DFT results

Calculations on HfCpCl adsorbed on Si-terminated HfSi(210) (axes b < c < a) with rev-vdW-DF2 yield a closest Hf(ads)–Si(surf) contact of 2.58 angstrom, a shortest bond from adsorbate Hf to surface Hf of 3.17 angstrom, a closest C(ads)–Hf(surf) contact of 2.80 angstrom, a closest Cl(ads)–Hf(surf) contact of 2.61 angstrom, a longest hafnium-carbon bond length in the adsorbate of 2.50 angstrom and a longest intra-adsorbate C-C bond length of 1.43 angstrom.